formula & symmetry & case & functional & hole effective mass along the lightest direction (HSE06, no SOC) [m0] & m$_h$* (HSE06, no SOC, heaviest direction) [m0] & assured hole density-of-states effective mass (HSE06, without SOC) [m0] & non-SOC HSE06 hole complexity factor & assured HSE06 complexity factor for holes without spin-orbit coupling & minimum vertical VB1–VB2 splitting near the valence band edge (HSE06, no SOC) [eV] \\
\hline
Al27BiP26 & F-43m & carriers: holes & DFT-HSE06 & 0.76 & 0.76 & 1.88 & 3.9 & 3.9 & 0.00 \\